SCAN gives Rh_W⁰ in WRh₅ (space group P6̄2m) (calculated in a cell of 36 atoms) an average DOS within approximately ±0.4 eV of the Fermi level of 1.065 states/eV per atom.
HISS+SOC predicts that CsOsNO₃ (space group Pnma) has a calculated band gap Eg of 5.03 eV.
r²SCAN gives Ba₁₉LaAu₈Bi₄ (space group C2/m) a unit-cell edge length a of 12.82 Å, a unit-cell edge length b of 15.34 Å and a c lattice constant of 12.77 Å.
PBEsol+D3(BJ) predicts that InGa₄PAs₄(100) surface (space group Imm2) (film thickness 8.1 Å) (remark: doubtful: it includes the strain energy of another functional's geometry) has an E_surf of 0.95 J/m^2.